bare W(110) slab, reaction [C6H6N]* + WF6 → F* + [C6H6N]WF5* at a full inhibitor layer of aniline (bound by aniline → C6H6N* + ½ H2; 2.7 per nm²), 1.48 nm² surface unit cell, gas-phase pressure of 10 Pa | transition-state theory on r2SCAN+rVV10 (remark: not checked against measurements; from a constrained structure, not a true saddle; the adsorbed precursor is ionized, so this holds only at about one per cell; the product can fall back, so it assumes a further step that takes 1 s; with estimated vibrations) | log10 of the net rate per site in s⁻¹, ignoring competing reactions (250 °C) -4.0 | log10 of the net rate per site in s⁻¹, ignoring competing reactions (400 °C) -5.9 | log10 of the net rate per site in s⁻¹, ignoring competing reactions (550 °C) -7.1